We ran PBE+D3(BJ) on LiAsI4 (space group C2/m) and found that its lowest ω_opt(Γ) (< 0 if imaginary) is 44.59 cm-1, its mean high-frequency relative permittivity is 7.635 and its orientationally averaged refractive index in the long-wavelength limit is 2.763.
When W2GeSiO8 (space group Imm2) is calculated with SevenNet-l3i5 (machine-learned potential), the lowest ω_opt(Γ) (< 0 if imaginary) is 96.91 cm-1.
When cubic potassium hexachlorostannate (space group Fm-3m) (+1.5% (001) biaxial strain) is calculated with PET-MAD-S 1.6 (machine-learned potential), the lowest ω_opt(Γ) (< 0 if imaginary) is -43.64 cm-1.
We ran PET-OMat-S (machine-learned potential) on Ta2WC3 (space group Cmcm) and found that its lowest ω_opt(Γ) (< 0 if imaginary) is 77.75 cm-1.
We ran PET-OMat-S (machine-learned potential) on InGaAlAs3 (space group P3m1) and found that its lowest ω_opt(Γ) (< 0 if imaginary) is 44.01 cm-1.
We ran PET-OMAD-S (machine-learned potential) on YSc2AlN4 (space group P2/m) and found that its lowest ω_opt(Γ) (< 0 if imaginary) is -106.5 cm-1.
When MoIrSi (space group F-43m) (cell parameters taken from MoCoSi) is calculated with PET-OMat-S (machine-learned potential), the lowest ω_opt(Γ) (< 0 if imaginary) is 313.8 cm-1.
When HfSnSi2O8 (space group Pmmm) is calculated with MACE-MPA-0 (machine-learned potential), the lowest ω_opt(Γ) (< 0 if imaginary) is -247.9 cm-1.
We ran PET-OMat-S (machine-learned potential) on ScGaAl2N4 (space group Pm) and found that its lowest ω_opt(Γ) (< 0 if imaginary) is 147.3 cm-1.
When Ge3Si (space group P3m1) (+3.6% shear strain between [1-100] and [0001]) is calculated with Tersoff (force field), the lowest ω_opt(Γ) (< 0 if imaginary) is 117.5 cm-1.
We ran MACE-MPA-0 (machine-learned potential) on Ag5CuGe2 (space group Pmm2) and found that its lowest ω_opt(Γ) (< 0 if imaginary) is 41.55 cm-1.
When hcp copper ((0001) in-plane biaxial strain of +1.6%, no out-of-plane cell relaxation) is calculated with GGA-PBEsol, the lowest ω_opt(Γ) (< 0 if imaginary) is 113.4 cm-1.
We ran GGA-PBE on TaTiGe2Si2 (space group F222) and found that its lowest ω_opt(Γ) (< 0 if imaginary) is 119.9 cm-1.
When trigonal Te (space group P3121) (+0.5% biaxial strain in the (10-10) plane) is calculated with PBE+D3(BJ), the lowest ω_opt(Γ) (< 0 if imaginary) is 79.69 cm-1.
We ran GGA-PBEsol on a 2D slab of ZrSnS2Se2 and found that its lowest ω_opt(Γ) (< 0 if imaginary) is 20.78 cm-1.
We ran GGA-PBEsol on KLaSn2O6 (space group Amm2) (cell parameters taken from KLaTi2O6) (remark: doubtful) and found that its lowest ω_opt(Γ) (< 0 if imaginary) is 100.8 cm-1.